nickel monoxide (NiO), atomically thin sheet by DFT (r2SCAN) -> workfunction 4.83 eV
Zr2VWS8, atomically thin sheet by DFT (PBEsol) (remark: not the ground state) -> workfunction 5.53 eV
HfTiSe2Te2, atomically thin sheet, ε_biax = -2% in plane by DFT (PBEsol) (remark: doubtful) -> workfunction 4.94 eV
carbon (C), atomically thin sheet, +1% in-plane uniaxial strain perpendicular to the shortest lattice vector by HSE03 (remark: doubtful) -> workfunction 4.31 eV
gold(II) fluoride (AuF2), atomically thin sheet by rSCAN -> workfunction 6.29 eV
AsTaSe4, atomically thin sheet by DFT (PBEsol) (remark: doubtful) -> workfunction 5.26 eV
BaSnSe2Te, atomically thin sheet by optB86b-vdW (remark: doubtful) -> workfunction 5.67 eV
Pd2SeTe, atomically thin sheet, lattice parameters set to Ni2SeTe values by DFT (r2SCAN) (remark: doubtful) -> workfunction 5.23 eV
cadmium(II) oxide (CdO), atomically thin sheet by DFT-LDA -> workfunction 4.19 eV
Ti2SSe3, atomically thin sheet by DFT (PBEsol) -> workfunction 5.41 eV
BiNbSe4, atomically thin sheet, +1.5% in-plane uniaxial strain perpendicular to the shortest lattice vector by DFT-LDA -> workfunction 5.67 eV
tantalum carbosulfide (Ta2CS2), atomically thin sheet by DFT (PBE) -> workfunction 5.34 eV